D03 AlFe3, -1.2% uniaxial strain parallel to [111] by LDA → electronic DOS in a window of about ±0.2 eV centered on the Fermi energy 1.246 states/eV per atom, mean Fermi velocity ⟨vF⟩ 1.540 10⁵ m/s, electron spin polarization in an energy window around EF 50.00 %, maximum site-projected spin moment 2.134 Bohr magnetons [observed: unstrained AlFe3 (D03, Fm-3m): ordered moment = 1.46 μB (for Fe, 298 K, A site, neutron diffraction)]
tetragonal Al6MnLa in P4/mmm, ferromagnetic (110) sheets with alternating magnetization by r²SCAN+rVV10 (remark: doubtful: it includes the strain energy of another functional's geometry) → E − EFM (FM-initialized reference) 144.9 meV per Mn atom
tetragonal Au2Pt9Mn in P4/mmm, under biaxial strain of +0.75% in the (100) plane by GGA-PBEsol → magnetic moment per atom 0.38 μ_B/atom
monoclinic Si2H4O2SSe in Pc by LDA → calculated lowest direct band-gap energy E_dir 3.057 eV